When Ti substituting for Sb in NaLiSbNbO6 [R3] (1 in 4) is calculated with PBE (remark: doubtful), the net spin moment of the cell is 0.438 μB and the largest spin moment on one atom is 0.033 μB.
When a neutral Cl vacancy (V<sub>Cl</sub>) in rhombohedral chromic chloride (32-atom simulation cell) is calculated with r2SCAN+rVV10, the net spin moment of the cell is 25 μB and the largest spin moment on one atom is 3.328 μB.
We ran BLYP on a neutral Rb vacancy (V<sub>Rb</sub>) in antifluorite dirubidium sulfide [Fm-3m] (24-atom simulation cell) and found that its net spin moment of the cell is 1 μB and its largest spin moment on one atom is 0.137 μB.
When a neutral Zn vacancy (V<sub>Zn</sub>) in Zn<sub>4</sub>SnSiO<sub>8</sub> [I-4] (28-atom simulation cell) is calculated with LDA, the net spin moment of the cell is 1.935 μB and the largest spin moment on one atom is 0.425 μB.
When a neutral O interstitial defect (O<sub>i</sub>) in Sc<sub>3</sub>AlN<sub>4</sub> [Pm-3m] (32-atom simulation cell) is calculated with PBEsol (remark: doubtful: the moment doesn't fit the electron count, so bands are partly filled on this k-mesh), the net spin moment of the cell is 1.785 μB and the largest spin moment on one atom is 0.325 μB.
We ran LDA on substitutional Nb on the Mo site (Nb<sub>Mo</sub>) in WMoSTe<sub>3</sub> [P3m1] (sublattice concentration 1/4) (remark: doubtful) and found that its net spin moment of the cell is 0.001 μB and its largest spin moment on one atom is 0.000 μB.
When substitutional Mo on the Ta site (Mo<sub>Ta</sub>) in TaNbO<sub>5</sub> [P2<sub>1</sub>/m] (sublattice concentration 1/4) is calculated with vdW-DF2 (remark: doubtful), the net spin moment of the cell is 0.191 μB and the largest spin moment on one atom is 0.119 μB.
When a neutral Ba vacancy (V<sub>Ba</sub>) in BaAlBO<sub>3</sub>F<sub>2</sub> [P-62c] (48-atom simulation cell) is calculated with PBEsol, the net spin moment of the cell is 2 μB and the largest spin moment on one atom is 0.105 μB.